DFT results

At the hybrid DFT (HSE06) level, C13H21NO3 in P21 shows a computed minimum direct band gap of 4.84 eV and a computed E_gap with SO coupling of 4.85 eV.

At the DFT (r2SCAN) level, LaEuGe2O7 in C2 shows a hole effective mass at 14° from the normal to the bc plane of 13 m₀, a hole effective mass along b of 16 m₀ and a valence-band hole effective mass at an angle of 14° to c of 17 m₀.

According to DFT (r2SCAN), SrCo2Zn3 in P6/mmm has a density of states at the Fermi level of 0.33 per eV per atom.

According to DFT (r2SCAN), CaMgGa3 in I-4m2 has an imaginary dielectric function ε_2 (interband only) at 0.5 eV of 14, an imaginary dielectric function ε_2 (interband only) at 0.75 eV of 17, an imaginary dielectric function ε_2 (interband only) at 1 eV of 18, an imaginary dielectric function ε_2 (interband only) at 1.25 eV of 26, an imaginary dielectric function ε_2 (interband only) at 1.5 eV of 26 and an imaginary dielectric function ε_2 (interband only) at 2 eV of 28.

According to DFT (r2SCAN), Ca2Pt4Ga3Sn in P-4m2 has a principal EFG component V_zz at the Ca site of 1.47 ×10²¹ V/m², an EFG asymmetry (Ca) of 0.10, a Ca quadrupolar coupling constant C_Q (absolute value) of 1.45 MHz, a max. NQR freq. (Ca) of 0.311 MHz, a principal EFG component V_zz at the Sn site of -10.7 ×10²¹ V/m² and an EFG asymmetry (Sn) of 0.00.

According to r2SCAN+rVV10, C13H10N4S in C2/c has an electron effective mass of 3.40 m₀.

According to r2SCAN+U, NaCa2CeO4 in I4/mmm has an electron effective mass of 0.76 m₀.

According to r2SCAN+rVV10, Ca2LaZn2Si2 in R-3m has a nearest-neighbour Zn–Si distance of 2.40 Å, a nearest-neighbour Ca–Zn distance of 3.16 Å and a nearest-neighbour La–Si distance of 3.24 Å.

According to r2SCAN+rVV10, KCd4As3 in R-3m has an imaginary dielectric function ε_2 (interband only) at 3 eV of 17 and an imaginary dielectric function ε_2 (interband only) at 5 eV of 7.2.

At the DFT (r2SCAN) level, Hf6CuC4 in Cmcm shows a N(E_F) including spin-orbit coupling of 0.31 per eV per atom and a cohesive energy including spin-orbit coupling of 7.28 eV atom⁻¹.

According to r2SCAN+rVV10, C18H19N in C2 has a nearest-neighbour C–H distance of 1.08 Å, a nearest-neighbour C–N distance of 1.33 Å and a shortest C–C distance of 1.39 Å.

According to DFT (r2SCAN), TaNb2As in I-4 has a N(E_F) including spin-orbit coupling of 0.54 per eV per atom.

According to DFT (r2SCAN), half-Heusler GdNiSb has a ∂E_g/∂p of 5.5 meV/GPa, a computed slope of E_g versus the natural logarithm of volume of -0.53 eV, a computed logarithmic volume derivative of the minimum direct bandgap of -0.38 eV, a d ln M/d ln V of 0.06 and a bulk modulus of 95.3 GPa.

According to DFT (r2SCAN), Y3AlN in Cmcm has a ρλ product along the least favorable axis of 198 ×10⁻¹⁶ Ω m².

At the r2SCAN+rVV10 shifted to the HSE06 gap level, K2HgGeCl6 in R3 shows an ordinary refractive index at 589 nm of 2.39 and a refractive index along the c axis at 589 nm of 2.35.

According to r2SCAN+rVV10, CsRb2Na3I6 in C2/m has an energy above the convex hull of 32 meV per atom, a crystal binding energy relative to isolated atoms of 2.79 eV atom⁻¹, a mass density of 3.81 g/cm³ and a ΔE_f with SOC of -1.560 eV atom⁻¹.

At the DFT (r2SCAN) level, Na3LiFeH6 in R-3m shows a mean Bader atomic volume of sodium of 10.8 Å3, a mean Bader atomic volume of lithium of 3.5 Å3, a mean Bader atomic volume of iron of 11.9 Å3 and a mean Bader atomic volume of hydrogen of 13.2 Å3.

According to DFT (r2SCAN), AgGaSn2 in P4/mmm has a shear modulus of 8.9 GPa, a Young modulus of 25.5 GPa, a Poisson ratio (ν) of 0.43, a mass density of 7.72 g/cm³, a bulk modulus of 57.7 GPa and an A_U of 0.60.

According to DFT (r2SCAN), Tm3InS6 in Pnnm has an electron DOS effective mass of 0.67 m₀, an effective density of states in the conduction band at 300 K of 1.4e+19 cm^-3, an energy separation to the next conduction band of 0.00 eV, an effective mass (holes) of 1.1 m₀, a hole DOS effective mass of 1.1 m₀ and an effective density of states in the valence band at 300 K of 2.7e+19 cm^-3.

At the DFT (r2SCAN) level, Cu5Te6 in C2/m shows a density of states at the Fermi level of 0.53 per eV per atom.

According to DFT (r2SCAN), Y6RhP2S3 in C2/m has an intensity reflection coefficient at 450 nm of 30 %, an intensity reflection coefficient at 550 nm of 31 %, an intensity reflection coefficient at 633 nm of 30 % and an intensity reflection coefficient at 650 nm of 29 %.

At the r2SCAN+rVV10 level, CeSc2I6 in C2/m shows an in-plane m_e* of 1.5 m₀, an electron DOS effective mass of 2.1 m₀, an effective density of states in the conduction band at 300 K of 7.7e+19 cm^-3, an energy difference from the first conduction band to the next with the same spin of 0.02 eV, an effective mass (holes) of 7.9 m₀ and an in-plane hole effective mass of 6.2 m₀.

At the r2SCAN+U level, Ba2FeTiO6 in P3m1 shows a PDOS(E_F) of barium 5d orbitals per eV per atom of Ba of 0.020, a PDOS(E_F) of iron 3d orbitals per eV per atom of Fe of 0.27, a PDOS(E_F) of titanium 3d orbitals per eV per atom of Ti of 0.051 and a PDOS(E_F) of oxygen 2p orbitals per eV per atom of O of 0.21.

According to r2SCAN+rVV10 shifted to the HSE06 gap, CuInSnSe4 in Imma has a n_a(589 nm) of 3.04, an index of refraction for b-polarized light (589 nm) of 3.20 and a refractive index along the c axis at 589 nm of 3.31.